Calculated properties

We ran rev-vdW-DF2 on PH* → H* + P* on Ni/Si-terminated NiSi(111) (remark: not checked against measurements) and found that its ΔE of reaction with adsorbates at infinite separation is -0.83 eV.
When InGaZnO4 (R3m) with Sb on 11.1% of the Ga sites (1.4×10²¹ cm⁻³) (crystal with Ga and Zn in separate layers, periodic array of neutral dopants, at the undoped r2SCAN lattice, no spin-orbit coupling) is calculated with HSE06 on r2SCAN geometries (remark: not checked against measurements), the calculated mean energy of the Sb s level in the gap (above the valence band edge) is 2.24 eV, the calculated bottom of the Sb s level in the gap (above the valence band edge) is 2.15 eV, the calculated top of the Sb s level in the gap (above the valence band edge) is 2.33 eV, the filling of the Sb s level in the gap is 100 % and the share on Sb of the Sb s level in the gap is 32 %.
When gaseous Ta(O)Me2 (name: dimethyloxotantalum) is calculated with ωB97X-D3(BJ), the charge on the Ta atom from Hirshfeld population analysis (HPA) is 0.69 e, the charge on the O atom from Hirshfeld population analysis (HPA) is -0.40 e, the Hirshfeld fragment charge per coordinated methyl group is -0.15 e, the Hirshfeld spin density on Ta is 0.95, the Hirshfeld spin density on O is -0.01 and the Hirshfeld spin on each CH₃ ligand is 0.03.
When an O atom (of a hydroxyl; neighbours Zn at 2.04 Å (which has 4 O), Zn at 2.09 Å (5 O), In at 2.15 Å (6 O); H at 0.987 Å; 0.99 Å from the defect) at interstitial H (charge +1; as a hydroxyl; nearest metals Zn at 2.4 Å, Zn at 2.5 Å, Zn at 2.6 Å, In at 2.7 Å and Zn at 2.9 Å) in a-InGaZnO4 (1 eV broadening, energy scale calibrated to ZnO's measured peak) is calculated with r2SCAN with half a core hole (remark: not checked against measurements; a learned potential made the glass; includes a lasting rearrangement of the glass), the σ_peak (O K-edge absorption, 1st of 2 peaks) is 1.17 Mb and the σ_abs at O K-edge peak 2 of 2 is 1.28 Mb.
We ran r2SCAN-D4/SMD//B3LYP-D4 on aqueous-phase scission of the silicon–oxygen bond in SiF3-OSi(OH)3 (a molecular model for SiO2) by the F⁻ ion (3 further explicit waters, etchant at 1 mol/L, an alternative to the lowest path found, associative path) (remark: this method missed its lab check; rough, as a constrained structure stands in for a saddle) and found that its overall free-energy barrier ΔG‡ (25 °C, largest climb from the reactants or any earlier minimum) is 45.6 kJ/mol.
When the reaction Mo(NtBu)2(NMe2)2 → Mo(NtBu)2(NMe2)* + NMe2* (Mo(NtBu)2(NMe2)2 = bis(tert-butylimido)bis(dimethylamido)molybdenum) at a full inhibitor layer of acetylacetone (enol) (bound by Hacac → C5H7O2* + ½ H2; 3.4 per nm²), less one molecule per cell, on clean TiN(100) (1.78 nm² cell) is calculated with r2SCAN+rVV10 (remark: not checked against measurements; an unconfirmed saddle), the ETS − E(separated reactants) is 1.62 eV, the activation barrier relative to the adsorbed state is 2.46 eV and the ΔETS, inhibited minus uninhibited surface, each at its best site is 4.64 eV.
We ran r2SCAN-D4//ωB97X-D3(BJ) on the reaction Mo(CF3)F5(g) + e⁻ → Mo(CF3)F4(g) + F⁻(g) (remark: not checked against measurements) and found that its minimum energy thermochemically required for the reaction at 0 K is 0.60 eV.
When an adatom of Cl on free-standing monolayer 2H-MoTe2 is calculated with HSE06, the ground-state charge for electron chemical potential at midgap is -1 e, the most positive stable charge state is 1 e and the stable charge state, min. is -1 e.
We ran r2SCAN+rVV10 on wurtzite GaN with Mg on 2.08% of the cation sites and O on 2.08% of the anion sites (stress-free, one quasi-random Ga47MgN47O cell) and found that its mean BEC of Ga perpendicular to c is 2.63 e, its mean c-axis Born effective charge of Ga is 2.76 e, its mean BEC of Mg perpendicular to c is 1.92 e, its mean c-axis Born effective charge of Mg is 2.07 e, its mean BEC of N perpendicular to c is -2.62 e and its mean c-axis Born effective charge of N is -2.75 e.
We ran r2SCAN+rVV10 on the band of the bend of OH bonded to two Hf (the 2nd highest in wavenumber of 5 such; 2 modes per cell) at the reacting site after the step O-H* + HfI4 → O-HfI3* + HI on hydroxylated monoclinic HfO2(-111), with 2.3 terminal OH and 2.3 bridging OH per nm² (1.3 nm² cell) (remark: such values missed their lab check in r2SCAN+rVV10; the product may have lower forms) and found that its mean harmonic wavenumber weighted by IR intensity is 978 1/cm and its harmonic frequency with H replaced by D is 716 1/cm.
When the reaction Si2H6(g) → SiH3* + SiH3* (dissociative adsorption) at the two atoms of one dimer (bare Si and bare Si) on H-covered silicon (001) surface with 2×1 periodicity, apart from the reaction site, containing one subsurface Sn atom just under the reaction site (2.36 nm² cell) is calculated with r2SCAN+rVV10, the d(Si–Si) in the product, shorter of two new bonds is 2.33 Å and the d_Si–Si in the final state (FS), longer of two bonds formed is 2.35 Å.
When WSi2 (I4/mmm) (C11b structure, in tension along [101], other stresses relaxed) is calculated with r²SCAN, the deformation energy ΔE at 1% strain in tension is 2.2 meV per atom, the deformation energy ΔE at 2.5% strain in tension is 13.3 meV per atom, the deformation energy ΔE at 5% strain in tension is 49.8 meV per atom, the deformation energy ΔE at 7.5% strain in tension is 104.0 meV per atom and the deformation energy ΔE at 10% strain in tension is 170.7 meV per atom.